Computed values

compound & symmetry & case & theory & remark & result \\
\hline
Hf1 O2 & Pca2$_{1}$ & zirconium at the hafnium position adjacent to an oxygen vacancy defect, charge -1, spin 1/2, on the O site with 4 Hf at a mean 2.18 Å, about C1 symmetry, nucleus: Hf with 7 O at 2.04 to 2.22 Å, 3.93 Å from the atom with the most spin & r²SCAN on HSE06 geometries & hardly checked against measurements for such a metal; the electron may be partly the host's own; the orbital term is left out, and may be large; the isotropic part lacks core polarization & ¹⁷⁷Hf isotropic hyperfine parameter a$_{iso}$ 8.15 MHz; ¹⁷⁷Hf dipolar HFC A$_{dip}$ (A∥ = A$_{iso}$ + 2A_dip) 0.36 MHz \\
α-cristobalite SiO$_{2}$(101) surface with 4.9 single silanol groups per nm² & - & band of the Si-O stretch of O bonded to Hf and Si (mixed with the Si-O stretch of OH bonded to Si; one mode per cell) at the reacting site after the step O-Hf(OMe)3* → O-HfH(OMe)2* + H2C=O (earlier: Hf(OMe)4 monomer binds at O-H and loses OMe as MeOH), simulation cell of 1.6 nm² & DFT-PBEsol & not checked against measurements; another conformer than in r2SCAN+rVV10; the product may have lower forms; rough, from few k-points & total in-plane IR intensity per cell (both components added) 220 km/mol \\
AlN(0001) with 75% F coverage relative to the top-layer Al sites & - & N atom (bonded to H and 2 C, and to Al of the surface; donating 2 H bonds to F) of intact adsorbed HNMe2, adsorption density 1.00 nm⁻² & r²SCAN+rVV10 & the slab has an unscreened polarization field; a bond of the surface opens & r(N-H) 1.03 Å; smallest bond length d(N–C) 1.49 Å; maximum N–C bond length 1.50 Å; r(N_ads–Al_surf) 2.00 Å; shortest donated H-bond distance d(H···F) 2.01 Å; z − z(top heavy atom of the adsorbate-free surface) 0.3 Å \\
initially bare amorphous InGaZnO4, then modified (O replaced by 2 Br: 3.4 per nm²) & - & recoil ejection of InBr from the surface, kick along the outward normal to the group InBr as a whole, which has 3 In-O and 2 In-Br bonds to the surface and whose In lies 1.86 Å below the highest atom, 1.16 nm² cell at 0 K, one trajectory after a recoil of 8.879 eV, the departing fragment being the kicked atoms with any ligands that hung on them, less any that have broken away & r²SCAN molecular dynamics & a learned potential made the glass & peak restoring force F$_{max}$ on the ejecting fragment 3.40 eV/Å; upward displacement of the departing fragment at the peak retarding force 1.05 Å \\
clean Ir(111) surface & - & band of the umbrella of CH3 bonded to N (mixed with the antisymmetric deformation of CH3 bonded to N; 3 modes per cell) at the reacting site before the step NMe2* + H* → HNMe2 (earlier: HNMe2 dissociates at a bond to H), simulation cell of 1.0 nm² & rev-vdW-DF2 & such values missed their lab check in r2SCAN+rVV10 & mean harmonic wavenumber weighted by IR intensity 1395 cm⁻¹ \\
Mg at the Σ19 (116)[1-10] STGB in bcc Mo & - & one solute per 0.61 nm² of boundary area & RPBE & only its sign in r2SCAN was checked against measurements & Rice-Wang strengthening energy per solute atom (positive = strengthening, negative = embrittling), solute left at its as-cleaved site -0.52 eV \\
C1 Si1 & F-43m & Nb substituting for Si at the Si core of a 90° Shockley partial, Burgers vector 1/6⟨112⟩, line along ⟨110⟩, glide plane (111), core structure: glide set, with the double-period reconstruction, one defect per 12.3 Å of line & HSE06 on r²SCAN geometries & not checked against measurements & lowest-formation-energy charge state in the dislocation core, E$_{F}$ at midgap 1 e; lowest-formation-energy charge state in the bulk crystal, E$_{F}$ at midgap 1 e; charge transition level ε(+1/0) at the dislocation core, relative to the bulk VBM 1.68 eV \\
Si & - & substitutional indium dopant adjacent to an interstitial nickel atom, total magnetic moment 1 μB for q = 0 and 0 μB for q = -1, metastable configuration at q = -1 & DFT-HSE06 & such values missed their lab check & PL band width W(0 K) for electron capture by the 0 state 0.10 eV; free-to-bound emission linewidth at 0 K (hole capture in charge state -1) 0.10 eV \\
Lu7Pd2Te2 & Imm2 & r2SCAN structure, axes a < c < b & HSE06 + Boltzmann transport with a constant relaxation time & the same calculation in r2SCAN missed its lab check on Hall coefficients for a constant mean free path; so anisotropic that a polycrystal's value can lie far from the mean & low-field ordinary Hall constant at 295 K for a field applied along the a direction (positive if hole-like) -3.22 ×10⁻¹⁰ m³/C; 295 K ordinary Hall coeff. (low field, B along b, − for electrons, + for holes) -6.58 ×10⁻¹⁰ m³/C; ordinary weak-field Hall coefficient at 295 K with the field along the c axis (negative for electron-like carriers) -1.31 ×10⁻¹⁰ m³/C; direction-averaged ordinary low-field Hall coefficient R$_{H}$ at 295 K (negative for electrons) -3.70 ×10⁻¹⁰ m³/C \\
gaseous In(vinyl) & - & name: vinylindium & binary-encounter-Bethe (BEB) theory on G0W0 levels//ωB97X-D3(BJ) & not checked against measurements & total cross section for ionization by electron impact at 50 eV 10.0 Å²; total cross section for ionization by electron impact at 70 eV 10.3 Å²; total cross section for ionization by electron impact at 100 eV 9.94 Å²; total cross section for ionization by electron impact at 200 eV 7.91 Å²; total cross section for ionization by electron impact at 500 eV 4.74 Å²; total cross section for ionization by electron impact at 1000 eV 2.91 Å² \\
(1-102) face of alpha-phase Al$_{2}$O$_{3}$, hydroxylated to 4.1 terminally bound and 4.1 bridge-bonded OH per nm² & - & S atom (in SH; bonded to H, and to Al of the surface; accepting an H bond from O) of reacted H2S (split into SH (on Al) and H (on O)), adsorption density 0.82 nm⁻² & r²SCAN+rVV10 & other products may be lower & r(S-H) 1.35 Å; r(S_ads–Al_surf) 2.35 Å; H···acceptor distance of the hydrogen bond accepted from O 2.12 Å; z − z(top heavy atom of the adsorbate-free surface) 0.6 Å \\
V_O near the orthorhombic HfO$_{2}$(100)/amorphous SiO$_{2}$ interface & - & 5.7 Å into the orthorhombic HfO2 from interface 2, at a site bonded to 3 Hf, Fermi level at the VBM of orthorhombic HfO2, against O2 molecules & DFT-HSE06 & one site in one model; not checked against measurements & formation energy (q = +1) 2.55 eV; formation energy (q = 0) 6.63 eV; formation energy (q = -1) 11.98 eV; formation energy (q = -2) 17.27 eV \\
hydroxylated monoclinic ZrO$_{2}$ (-111) facet with 4.5 μ-OH groups per nm² & - & C atom (bonded to 2 O and C) of intact adsorbed tBuCOOH, adsorption density 0.75 nm⁻² & r²SCAN+rVV10 & at best metastable, as a reacted form is lower & smallest bond length d(C–O) 1.23 Å; maximum C–O bond length 1.30 Å; bond length d(C-C) 1.52 Å; z − z(top heavy atom of the adsorbate-free surface) 1.7 Å \\
fluorinated anatase TiO$_{2}$(101) bearing F at 5.2 terminal and 5.2 bridging sites per nm² & - & surface Ti atom (bonded to 2 F and 4 O, and to O of the adsorbate; 1.5 Å below the adsorbate-free surface's top heavy atom) beside intact adsorbed HCOOH, adsorption density 0.86 nm⁻² & PBEsol ΔSCF on r²SCAN+rVV10 geometries & its lab check passed, but had no case like this; less sure for a transition metal in a compound & Ti 2p3/2 binding energy shift relative to the substrate peak 0.73 eV \\
bare Rh(111) & - & Si atom (in SiH; bonded to H, and to 3 Rh of the surface) of the adsorbed product of the step SiH2Cl* → SiH2* + Cl* (earlier: SiH2Cl2 dissociates at its bond to Cl), coverage 1.01 per nm² & RPBE ΔSCF on r²SCAN+rVV10 geometries & not checked against measurements; the product may have lower forms & vacuum-referenced Si 2p3/2 binding-energy shift (work function of the adsorbate-free surface added) vs. gas-phase SiH$_{2}$Cl$_{2}$ (Si bonded to 2 H and 2 Cl) -4.61 eV \\
gaseous SnEtCl & - & name: chloro(ethyl)tin & binary-encounter-Bethe (BEB) theory on G0W0 levels//ωB97X-D3(BJ) & this method missed its lab check & maximum of the total ionization cross section σ$_{ion}$(E) for electron collisions 14.4 Å² \\
clean (10-10) facet of GaN & - & ordered monolayer of the phosphonic acid C6H6F9O3P (R-PO(OH)2 → RPO3H* + H*, R = 1H,1H,2H,2H-perfluorohexyl, H* on a surface anion), packing density 3.04 molecules/nm², 1 per supercell & rev-vdW-DF2 & protons moved, so the layer isn't quite the equation's product & gauche defect count of the molecular tails 0 per cell; average number of bonds formed with the substrate 2 per molecule; average O–Ga bond length (molecule–surface) 1.85 Å \\
Pd2Al3 & P-3m1 & free-standing 1.03 nm thick (0001) film, 10 atomic layers, both faces Al-terminated and cut 1.02 Å above the next Pd layer, 300 K, current along [11-20] & PBEsol + non-self-consistent spin-orbit coupling on rescaled r²SCAN geometries & not checked against measurements & ballistic electrical conductance per unit transverse length 6.96 G₀/nm; ballistic electrical conductance divided by cross-section area 0.524 ×10¹⁵ S/m²; ballistic conductance per unit area normalised by its bulk value 0.943; ratio of electrical conductivity to that of the bulk for a common constant relaxation time 0.985 \\
Al3 Ni2 & P-3m1 & Ar bound to the Ni vacancy, Ar next to 6 Al and 1 Ni, host Al displaced off the lattice sites, including the vacancy's formation, Ar taken from Ar gas, removed Ni referred to the pure element & DFT-r2SCAN & not checked against measurements & dissolution energy neglecting zero-point vibrations 7.45 eV; solution energy E$_{sol}$ including zero-point energy 7.48 eV \\
bare Ru(0001) surface & - & ordered monolayer of the thiol C6H6S (R-SH → RS* + ½ H2, R = phenyl) & r²SCAN+rVV10 on rev-vdW-DF2 geometries & not checked against measurements; a small difference, which magnifies errors; at one density or more, a ring has leant over, and binds through its carbons & energy change per molecule added on taking the packing density from 3.17 to 3.97 per nm² (negative if energy is released) -2.0 eV; energy change per molecule added on taking the packing density from 3.97 to 4.54 per nm² (negative if energy is released) -1.7 eV \\
Ni & Fm-3m & helium interstitial at an edge dislocation with Burgers vector b = 1/2⟨110⟩, b = 1/2⟨110⟩, ξ ∥ ⟨112⟩, (111) glide plane, defect repeated periodically every 8.7 Å along the line & r²SCAN on RPBE geometries & this method missed its lab check & dislocation binding energy E$_{b}$ (E$_{b}$ > 0 means attraction) 1.24 eV \\
α-quartz GeO$_{2}$ & P3$_{1}$21 & niobium at the germanium position & DFT-HSE06 & - & nearest-neighbour Nb–O distance, charge state +1 1.83 Å; distance of the Nb atom from the lattice site, charge +1 0.06 Å; nearest-neighbour Nb–O distance, charge state -1 1.88 Å; distance of the Nb atom from the lattice site, charge -1 0.21 Å \\
C & Fd-3m & Ag on C's site, charge -2, spin 1/2, about Cs symmetry, nucleus: C with 4 C at 1.49 to 1.56 Å, 1.49 Å from the atom with the most spin, mean of 3 alike & DD-PBE0 on HSE06 geometries & - & ¹³C Fermi contact term a -16.9 MHz; anisotropic ¹³C HFC A$_{aniso}$ (A∥ = A$_{iso}$ + 2A_aniso) -0.57 MHz; site spin magnetisation (Voronoi-cell integration) -0.002 electrons \\
an O vacancy in amorphous In2O3 (in cells of 150 atoms) & - & Fermi level at the conduction band minimum, against ½O2 & DFT-r2SCAN & a learned potential made the glass; not checked against measurements & root-mean-square deviation of the formation energy from its site average, charge +2 0.41 eV \\